WC predicts that Zr4TiTaN6 in Amm2 (remark: doubtful: it includes the strain energy of another functional's geometry) has an E_form of -1.98 eV/atom.
Experiment gives ZnS (phase not stated) a formation enthalpy of -48.5 kcal/mol (298 K). LDA predicts that ZnS (zinc sulfide) in P3m1 (remark: doubtful: it includes the strain energy of another functional's geometry) has an E_form of -0.81 eV/atom.